Simulation summary

HfZrO2S2 (space group P21) / G0W0 from r2SCAN / smallest direct quasiparticle gap from G0W0 on top of r2SCAN 4.66 eV / smallest vertical gap minus band gap by single-shot GW on r2SCAN orbitals 0.72 eV